{"formula": "otherwise H-covered Si(001)-2×1", "case": "reaction SiCl4(g) → SiCl3* + Cl* (dissociative adsorption) at neighbouring atoms of two dimers in one row (bare Si and bare Si), 2.36 nm² cell", "xc": "r2SCAN+rVV10", "R(Si-Si) in the transition-state geometry, new bond [angstrom]": 2.79, "R(Cl-Si) in the transition-state geometry, new bond [angstrom]": 3.49, "TS bond length of the Si–Cl bond that is cleaved [angstrom]": 2.07, "minimum possible magnitude of the imaginary frequency at the saddle point [1/cm]": 208}